{"compound": "Sn5Se7", "space_group": "C2/m", "system": "Bi substituting for Sn (site 3 of 3), 10% Bi", "method": "PBEsol", "DOS within ~0.4 eV of EF [states/eV per atom]": 0.336}
{"compound": "Ag₂Cu₃Al₈", "space_group": "Cmmm", "system": "neutral antisite silver on the copper sublattice (14-fold site), 26 atoms/cell", "method": "PBEsol", "DOS within ~0.4 eV of EF [states/eV per atom]": 0.258}
{"compound": "Sc₄GeN₃", "space_group": "P6₃/mmc", "system": "substitutional tin impurity at the germanium site, 16.7% Sn substitution", "method": "PBEsol", "DOS within ~0.4 eV of EF [states/eV per atom]": 0.194}
{"compound": "Ta5Nb2C7", "space_group": "R-3m", "system": "Cl substituting for C (site 3 of 4), 4.76% Cl", "method": "HSE06", "DOS within ~0.4 eV of EF [states/eV per atom]": 0.263}
{"compound": "Mn₂BiTe", "space_group": "P6̄m2", "system": "neutral antisite bismuth on the manganese sublattice, 32 atoms/cell", "method": "PBEsol", "DOS within ~0.4 eV of EF [states/eV per atom]": 0.844, "spin polarization near EF [%]": -45.21, "total spin moment per cell [μB]": 51.94, "highest spin moment of any atom [μB]": 3.743}
{"compound": "Mg7Sb", "space_group": "Fm-3m", "system": "Cd substituting for Mg (next to 12 Mg), 1 in 28", "method": "HSE12s", "DOS within ~0.4 eV of EF [states/eV per atom]": 0.316}
{"compound": "Sr2Mg2GaSn", "space_group": "Pmc21", "method": "SCAN+rVV10", "DOS within ~0.4 eV of EF [states/eV per atom]": 0.470}
{"compound": "Ni₄AuAl₃", "space_group": "P4/mmm", "system": "substitutional zinc impurity at the aluminum site (site 1 of 3), on 1 of 12 sublattice sites", "method": "PBEsol", "DOS within ~0.4 eV of EF [states/eV per atom]": 0.470}